With Boltzmann equation in r2SCAN+U, we obtain for V6Si2O13 (P-1) (temperature: 300) (remark: without scattering by spins) a mean lattice thermal conductivity at 300 K by the Boltzmann equation in r2SCAN+U of 15.31 W/(m K), a lattice thermal conductivity in r2SCAN+U at 300 K in the worst direction of 9.08 W/(m K) and a ratio of the lattice thermal conductivity in r2SCAN+U at 300 K in the best direction to that in the worst of 2.1.
With Boltzmann equation in r2SCAN+U, we obtain for CuSO4 (Pnma) (temperature: 300) (remark: without scattering by spins) a mean lattice thermal conductivity at 300 K by the Boltzmann equation in r2SCAN+U of 2.28 W/(m K), a lattice thermal conductivity in r2SCAN+U at 300 K in the worst direction of 2.03 W/(m K) and a ratio of the lattice thermal conductivity in r2SCAN+U at 300 K in the best direction to that in the worst of 1.3.
Calculations on AlCrO2(OH)2 (#6) (temperature: 300, grain: 20) with Boltzmann equation in r2SCAN+U (remark: without scattering by spins) yield a mean lattice thermal conductivity at 300 K by the Boltzmann equation in r2SCAN+U of 32.41 W/(m K), a lattice thermal conductivity in its worst direction at 300 K by the Boltzmann equation in r2SCAN+U of 25.76 W/(m K), a ratio of the best direction's lattice thermal conductivity to the worst's at 300 K by the Boltzmann equation in r2SCAN+U of 1.64 and a mean lattice thermal conductivity in r2SCAN+U at 300 K in grains of 20 nm of 11.0 W/(m K).
With Boltzmann equation in r2SCAN+U+rVV10, we obtain for divanadium pentoxide (V2O5) (#12) (temperature: 300) a mean lattice thermal conductivity at 300 K by the Boltzmann equation in r2SCAN+U of 4.73 W/(m K), a lattice thermal conductivity in its worst direction at 300 K by the Boltzmann equation in r2SCAN+U of 0.91 W/(m K), a ratio of the lattice thermal conductivity in r2SCAN+U with dispersion forces at 300 K in the best direction to that in the worst of 8.6, a mean width of the phonons, as a share of their frequency, in r2SCAN+U with dispersion forces at 300 K of 2.7 % and a share of the lattice thermal conductivity that is tunnelling between modes at 300 K by the Boltzmann equation in r2SCAN+U of 9.00 %. When V2O5 (Pmmn) is measured, the thermal conductivity is 4.4 W/(m K) (298 K).
Calculations on strontium nickelate (SrNiO3) (#12) (temperature: 300) with Boltzmann equation in r2SCAN+U+rVV10 yield a mean lattice thermal conductivity at 300 K by the Boltzmann equation in r2SCAN+U of 2.93 W/(m K), a lattice thermal conductivity in its worst direction at 300 K by the Boltzmann equation in r2SCAN+U of 2.55 W/(m K), a ratio of the best direction's lattice thermal conductivity to the worst's at 300 K by the Boltzmann equation in r2SCAN+U of 1.40, a mean width of the phonons, as a share of their frequency, at 300 K by the Boltzmann equation in r2SCAN+U of 3.02 % and a share of the lattice thermal conductivity that is tunnelling between modes at 300 K by the Boltzmann equation in r2SCAN+U of 18.10 %.
Calculations on NiTiGe2O7 (P1) (temperature: 300) with Boltzmann equation in r2SCAN+U (remark: without scattering by spins) yield a mean lattice thermal conductivity at 300 K by the Boltzmann equation in r2SCAN+U of 5.25 W/(m K), a lattice thermal conductivity in r2SCAN+U at 300 K in the worst direction of 4.30 W/(m K) and a ratio of the best direction's lattice thermal conductivity to the worst's at 300 K by the Boltzmann equation in r2SCAN+U of 1.49.
Calculations on calcite-type FeBO3 (R-3c) (temperature: 300, grain: 20) with Boltzmann equation in r2SCAN+U (remark: without scattering by spins) yield a mean lattice thermal conductivity at 300 K by the Boltzmann equation in r2SCAN+U of 17.06 W/(m K), a lattice thermal conductivity in its worst direction at 300 K by the Boltzmann equation in r2SCAN+U of 16.00 W/(m K), a ratio of the best direction's lattice thermal conductivity to the worst's at 300 K by the Boltzmann equation in r2SCAN+U of 1.10 and a mean lattice thermal conductivity in r2SCAN+U at 300 K in grains of 20 nm of 6.9 W/(m K).
With Boltzmann equation in r2SCAN+U, we obtain for BaCu2O4 (#69) (temperature: 300) a mean lattice thermal conductivity at 300 K by the Boltzmann equation in r2SCAN+U of 9.64 W/(m K), a lattice thermal conductivity in r2SCAN+U at 300 K in the worst direction of 2.78 W/(m K), a ratio of the lattice thermal conductivity in r2SCAN+U at 300 K in the best direction to that in the worst of 7.9, a mean width of the phonons, as a share of their frequency, in r2SCAN+U at 300 K of 1.8 % and a share of the lattice thermal conductivity that is tunnelling between modes at 300 K by the Boltzmann equation in r2SCAN+U of 5.19 %.
With Boltzmann equation in r2SCAN+U, we obtain for Al3CrO6 (#146) (temperature: 300, grain: 20) (remark: without scattering by spins) a mean lattice thermal conductivity at 300 K by the Boltzmann equation in r2SCAN+U of 28.71 W/(m K), a lattice thermal conductivity in its worst direction at 300 K by the Boltzmann equation in r2SCAN+U of 28.17 W/(m K), a ratio of the best direction's lattice thermal conductivity to the worst's at 300 K by the Boltzmann equation in r2SCAN+U of 1.06 and a mean lattice thermal conductivity in r2SCAN+U at 300 K in grains of 20 nm of 8.8 W/(m K).
With Boltzmann equation in r2SCAN+U, we obtain for MgNiO2 (R-3m) (temperature: 300, grain: 20) (remark: without scattering by spins) a mean lattice thermal conductivity at 300 K by the Boltzmann equation in r2SCAN+U of 25.81 W/(m K), a lattice thermal conductivity in its worst direction at 300 K by the Boltzmann equation in r2SCAN+U of 22.67 W/(m K), a ratio of the best direction's lattice thermal conductivity to the worst's at 300 K by the Boltzmann equation in r2SCAN+U of 1.21 and a mean lattice thermal conductivity in r2SCAN+U at 300 K in grains of 20 nm of 9.7 W/(m K).
Calculations on CsK2Na3Mo6O12 (#164) (temperature: 300) with Boltzmann equation in r2SCAN+U (remark: without scattering by spins) yield a mean lattice thermal conductivity at 300 K by the Boltzmann equation in r2SCAN+U of 10.63 W/(m K).
Calculations on MgVO2 (#99) (temperature: 300) with Boltzmann equation in r2SCAN+U (remark: without scattering by spins) yield a mean lattice thermal conductivity at 300 K by the Boltzmann equation in r2SCAN+U of 27.81 W/(m K).
Calculations on Cd2NiO4 (#91) (temperature: 300) with Boltzmann equation in r2SCAN+U yield a mean lattice thermal conductivity at 300 K by the Boltzmann equation in r2SCAN+U of 4.16 W/(m K), a lattice thermal conductivity in its worst direction at 300 K by the Boltzmann equation in r2SCAN+U of 4.01 W/(m K), a ratio of the best direction's lattice thermal conductivity to the worst's at 300 K by the Boltzmann equation in r2SCAN+U of 1.11, a mean width of the phonons, as a share of their frequency, at 300 K by the Boltzmann equation in r2SCAN+U of 2.07 % and a share of the lattice thermal conductivity that is tunnelling between modes at 300 K by the Boltzmann equation in r2SCAN+U of 7.96 %.
Calculations on Pt2TiO6 (#136) (temperature: 300) with Boltzmann equation in r2SCAN+U yield a mean lattice thermal conductivity at 300 K by the Boltzmann equation in r2SCAN+U of 29.86 W/(m K), a lattice thermal conductivity in its worst direction at 300 K by the Boltzmann equation in r2SCAN+U of 26.65 W/(m K), a ratio of the best direction's lattice thermal conductivity to the worst's at 300 K by the Boltzmann equation in r2SCAN+U of 1.36, a mean width of the phonons, as a share of their frequency, at 300 K by the Boltzmann equation in r2SCAN+U of 0.77 % and a share of the lattice thermal conductivity that is tunnelling between modes at 300 K by the Boltzmann equation in r2SCAN+U of 1.18 %.
Calculations on CdMnIn4O8 (#216) (temperature: 300, grain: 50) with Boltzmann equation in r2SCAN+U (remark: without scattering by spins) yield a mean lattice thermal conductivity at 300 K by the Boltzmann equation in r2SCAN+U of 13.51 W/(m K), a lattice thermal conductivity in its worst direction at 300 K by the Boltzmann equation in r2SCAN+U of 13.51 W/(m K), a ratio of the best direction's lattice thermal conductivity to the worst's at 300 K by the Boltzmann equation in r2SCAN+U of 1.00 and a mean lattice thermal conductivity in r2SCAN+U at 300 K in grains of 50 nm of 4.6 W/(m K).
Calculations on CdZnNi2Pt2O8 (C2221) (temperature: 300, grain: 50) with Boltzmann equation in r2SCAN+U (remark: without scattering by spins) yield a mean lattice thermal conductivity at 300 K by the Boltzmann equation in r2SCAN+U of 12.46 W/(m K), a lattice thermal conductivity in its worst direction at 300 K by the Boltzmann equation in r2SCAN+U of 11.89 W/(m K), a ratio of the best direction's lattice thermal conductivity to the worst's at 300 K by the Boltzmann equation in r2SCAN+U of 1.08 and a mean lattice thermal conductivity in r2SCAN+U at 300 K in grains of 50 nm of 3.9 W/(m K).